Simulation summary

| Compound | Symmetry | Case | Functional | Remark | Result |
|---|---|---|---|---|---|
| Cu3Ga3Se2Te4 | C2, No. 5 | - | HSE06 | - | calculated widest band gap in the vicinity of the Fermi level 1.270 eV; calculated HOMO-LUMO energy gap ΔEHL 1.270 eV |
| intermetallic CoRuNiGa3 | I4/mmm, No. 139 | - | TM | doubtful: it includes the strain energy of another functional's geometry | formation energy -0.4 eV atom⁻¹ |
| magnesium boron nitride | P4/mmm, No. 123 | Ge(B), substituted fraction x = 1/8 | HSE06 | - | calculated widest band gap in the vicinity of the Fermi level 1.639 eV; calculated HOMO-LUMO energy gap ΔEHL 0.000 eV |
| Ni2SeTe2 (001) surface | P-1, No. 2 | 5.0 Å thick | PBEsol | - | E_surf 0.3 J/m² |
| CdI2O2Pb2 | - | freestanding sheet | PBEsol | - | calculated widest band gap in the vicinity of the Fermi level 2.493 eV; calculated HOMO-LUMO energy gap ΔEHL 2.493 eV |
| Fe8S4Te3Se | I4mm | - | r2SCAN+D3(BJ) | - | average volume per atom 18 Å³ per atom |
| As2Pd7Te2Zn | C2/m, No. 12 | Ni(Pd) (6-fold site), substituted fraction x = 1/28 | PBEsol | - | ΔE_sub 0.3 eV |
| BiCu2LaO2Te2 | P4mm, No. 99 | Te(Cu)⁰, 32-atom supercell | r2SCAN | - | mean radial displacement of the defect's first coordination shell (positive outward) 0.218 angstrom; maximum host-atom displacement 1.057 angstrom |
| intermetallic LaAg9Zn3 | P-1, No. 2 | Zn(i)⁰, 26-atom supercell | HSE06 | - | electronic density of states near the Fermi level (within about 0.4 eV) 0.319 states/eV per atom |
| intermetallic Pt2Ag3 (10-11) surface | R-3m, No. 166 | 4.8 Å thick | optB88-vdW | - | calculated Eg 0.0 eV |
| cobalt zirconium silicide Co6ZrSi4 | P-6m2, No. 187 | V(Si)⁰ (9-fold site), 33-atom supercell | r2SCAN | - | mean radial displacement of the defect's first coordination shell (positive outward) -0.108 angstrom; maximum host-atom displacement 0.172 angstrom |
| D019 InNi3 (0001) surface | - | 6.2 Å thick | optB88-vdW | - | vacuum work function 4.7 eV |